First-principles data

- Ir(111), with a quarter layer of O in fcc hollows (2×2), reaction Ru(EtCp)2 → C14H17Ru* + H* (dissociative adsorption), 1.02 nm² cell: r²SCAN+rVV10 zero-point vibrational contribution to the activation energy out of the adsorbed precursor state -0.15 eV, ZPE contribution to the saddle-point energy relative to the separated reactants -0.15 eV, zero-point correction to E_ads before reaction 0.00 eV, change in zero-point energy from the separated reactants to the product -0.13 eV
- β-Si3N4(0001) with 6.0 NH2 and 6.0 NH per nm², etch step (*N)2(*NH)Si(SH) + HF(g) → (*N)2(*NH)SiF + H2S(g) (HF replacing SH), 1.50 nm² cell: r²SCAN+rVV10 barrier ZPE correction (referenced to the adsorbed initial state) -0.02 eV, vibrational zero-point correction to the saddle-point energy relative to the infinitely separated reactants 0.04 eV, ΔZPE for reactant adsorption 0.06 eV, vibrational zero-point energy of the separated products relative to that of the separated reactants -0.03 eV
- W(110) with 3.5×10¹⁴ F/cm² on its terrace, etch step *WO + *F → WOF(g) (the W is an adatom, and takes F from the terrace), 1.13 nm² cell: r²SCAN+rVV10 (remark: the saddle may be that of another motion) ZPE(TS) − ZPE(IS) -0.01 eV
- otherwise H-terminated Si(110), reaction SiH4(g) → SiH3* + H* (dissociative adsorption) at two top atoms that surface each other across a trough (bare Si and bare Si), 1.25 nm² cell: r²SCAN+rVV10 zero-point vibrational contribution to the activation energy out of the adsorbed precursor state -0.05 eV, ZPE contribution to the saddle-point energy relative to the separated reactants -0.03 eV, zero-point correction to E_ads before reaction 0.02 eV, change in zero-point energy from the separated reactants to the product 0.06 eV
- Si-substituted GaN(0001) (one Si at the closest equivalent top-layer position with no bond to the reaction site, surface otherwise H-covered), reaction NH2* + H* → NH3(g) (recombinative desorption) at two neighbouring top atoms (Ga-NH2 and Ga-H), H on three top atoms in four, 1.05 nm² cell: r²SCAN+rVV10 (remark: the surface rearranged as it relaxed) E_ZPE(TS) − E_ZPE(initial state) -0.11 eV, ΔE_ZPE of the reaction, with the products at infinite separation -0.04 eV
- H-passivated Si(111), reaction H* + H* → H2(g) (recombinative desorption) at two neighbouring top atoms (Ge-H and Ge-H), 1.15 nm² cell: r²SCAN+rVV10 E_ZPE(TS) − E_ZPE(initial state) -0.09 eV, ΔE_ZPE of the reaction, with the products at infinite separation -0.14 eV
- α-cristobalite SiO₂(101) with 4.9 single Si-OH groups per nm², etch step (*O)2SiF2 + HCl(g) + H2O(g) → (*O)SiClF2 + *OH + H2O(g) (HCl breaking the Si-O back bond, with H2O as the proton's relay; once the site has reacted with 1 HF), 1.63 nm² cell: r²SCAN+rVV10 (remark: the saddle covers only a later part of the step; the saddle covers only part of the step) zero-point energy correction to the activation barrier, measured from the initial state of the path 0.06 eV, change in zero-point energy from the separated reactants to the transition state 0.22 eV
- clean GaAs(001)-c(4×4)β, reaction PH3(g) → PH2* + H* (dissociative adsorption) at the two atoms of one dimer (bare As and bare As), the dimer is the middle one of its block, 1.28 nm² cell: r²SCAN+rVV10 zero-point vibrational contribution to the activation energy out of the adsorbed precursor state -0.09 eV, ZPE contribution to the saddle-point energy relative to the separated reactants -0.05 eV, zero-point correction to E_ads before reaction 0.04 eV
- hydrogen-covered AlN(0001), reaction GaCH3(g) + H* → GaH(CH3)* (insertion in a surface bond) at a surface Al atom, H on three top atoms in four, 1.00 nm² cell: r²SCAN+rVV10 (remark: the saddle may be that of another motion) zero-point vibrational contribution to the activation energy out of the adsorbed precursor state -0.03 eV, ZPE contribution to the saddle-point energy relative to the separated reactants 0.08 eV
- NiAl(110) with 4.3 Br per nm² on the terrace, etch step *AlBr + *Br → AlBr2(g) (the Al is an adatom, and takes Br from the terrace), 0.92 nm² cell: r²SCAN+rVV10 ZPE(TS) − ZPE(IS) -0.01 eV
- bare Pt(111) facet, reaction MoO2Cl2 → MoO2Cl* + Cl* (dissociative adsorption), 1.07 nm² cell: r²SCAN+rVV10 (remark: its electronic state is in doubt; the saddle covers only a later part of the step; the saddle may be that of another motion) zero-point correction to the activation barrier, from the start of the path -0.01 eV, ZPE contribution to the saddle-point energy relative to the separated reactants 0.00 eV
- chlorinated (1̄11) facet of m-HfO₂ carrying 9.2 Cl per square nanometre, ligand transfer Cl* + Zn(C2H5)2 → C2H5* + ZnCl(C2H5), which hands C2H5 to a top Hf atom (originally bonded to 4 O and 3 Cl), 1.31 nm² cell: r²SCAN+rVV10 (remark: includes the strain of a crowded layer; the saddle covers only part of the step) ZPE correction to Ea (from the adsorbed state) 0.01 eV, change in zero-point energy from the separated reactants to the transition state 0.04 eV